Formula	System	Method	Remark	Result
amorphous In-Ga-Zn-O (In:Ga:Zn = 2:3:1)	O atom (bonded to 1 In and 3 Ga at 1.88 to 2.40 Å), defect-free, quenched sample 3	r2SCAN with semicore states	such values missed their lab check; a learned potential made the glass	¹⁷O quadrupole coupling constant (C_Q) 3.26 MHz
amorphous In-Ga-Zn oxide (In:Ga:Zn = 5:1:6)	O atom (bonded to 1 In and 3 Zn; 3.09 Å from the defect) at an O vacancy (charge 0; the missing O was bonded to 1 In, 1 Ga and 2 Zn; nearest metals Ga at 1.4 Å, Zn at 1.6 Å, Zn at 1.7 Å, In at 2.7 Å and Zn at 3.3 Å)	DFT-r2SCAN	such values missed their lab check; a learned potential made the glass	¹⁷O quadrupole coupling constant (C_Q) -1.78 MHz; EFG asymmetry parameter η 0.62
amorphous indium-zinc oxide (1:2 In:Zn)	O atom (bonded to 2 In and 2 Zn; 3.56 Å from the defect) at an O vacancy holding one H (charge -1; as H on metal; the missing O was bonded to 4 Zn; nearest metals Zn at 1.7 Å, Zn at 1.8 Å, Zn at 2.3 Å, Zn at 3.2 Å and Zn at 3.4 Å)	LAK on r2SCAN geometries	such values missed their lab check; a learned potential made the glass; it may ionize in a larger cell; metals trap two of the electrons, and in HSE06 such forms are almost never as stable as charge +1; includes a lasting rearrangement of the glass	¹⁷O quadrupole coupling constant (C_Q) 1.90 MHz
amorphous indium-zinc oxide (5:1 In:Zn)	O atom (bonded to 3 In and 1 Zn; 3.47 Å from the defect) at two interstitial H from a split H2 (charge 0; as one H on metal and a hydroxyl; the metals nearest to either H are In at 1.8 Å, Zn at 2.3 Å, Zn at 2.4 Å, In at 2.8 Å and In at 2.8 Å)	DFT-r2SCAN	such values missed their lab check; a learned potential made the glass; the sign means little, as η is near 1	¹⁷O quadrupole coupling constant (C_Q) -1.32 MHz; EFG asymmetry parameter η 1